DFT results

| formula | space group | theory | result |
|---|---|---|---|
| BaNi(SeO3)2 | Pnma | r2SCAN+U | principal EFG component V_zz at the Ba site 13.4 ×10²¹ V/m²; EFG asymmetry (Ba) 0.17; magnitude of the Ba quadrupole coupling constant 76.4 MHz; Ba NQR frequency ν_NQR (highest line) 38.4 MHz; principal EFG component V_zz at the Ni site -0.90 ×10²¹ V/m²; EFG asymmetry (Ni) 0.47 |
| LaYSi3 | Cmcm | DFT (r2SCAN) | principal EFG component V_zz at the La site -3.03 ×10²¹ V/m²; EFG asymmetry (La) 0.24; magnitude of the La quadrupole coupling constant 15.1 MHz; La NQR frequency ν_NQR (highest line) 3.22 MHz; principal EFG component V_zz at the Y site -0.42 ×10²¹ V/m²; EFG asymmetry (Y) 0.96 |